{"compound": "zinc-blende SiGe", "system": "(110) surface, 15.8 Å film, hydrogen-capped", "method": "PBE+rVV10L", "valence band maximum below the vacuum level [eV]": 4.5}
{"compound": "rhombohedral SbBiSeTe2", "space_group": "#160", "system": "two-dimensional crystal, 3 layers", "method": "r²SCAN+D3(BJ)", "remark": "doubtful", "valence band maximum below the vacuum level [eV]": 4.8}
{"compound": "W2Se3S", "space_group": "Cm", "system": "sheet, 1 layer", "method": "HSE06@PBE", "remark": "doubtful", "valence band maximum below the vacuum level [eV]": 5.2}
{"compound": "beta-quartz-type beryllium fluoride", "system": "(10-11) surface, 13.3 Å film", "method": "DFT (PBEsol)", "valence band maximum below the vacuum level [eV]": 8.8}
{"compound": "PtTe2 (platinum ditelluride)", "system": "two-dimensional crystal", "method": "DFT (PBEsol)", "valence band maximum below the vacuum level [eV]": 4.8}
{"compound": "orthorhombic WMoTe4", "space_group": "#51", "system": "two-dimensional crystal, 1 layer", "method": "DFT (PBEsol)", "valence band maximum below the vacuum level [eV]": 4.7}
{"compound": "monoclinic TlAlBr4", "space_group": "#12", "system": "two-dimensional crystal, 1 layer", "method": "rev-vdW-DF2", "valence band maximum below the vacuum level [eV]": 6.5}
{"compound": "monoclinic Ga4PAs3", "space_group": "#8", "system": "(010) surface, 4.0 Å film", "method": "DFT (PBE)", "valence band maximum below the vacuum level [eV]": 5.3}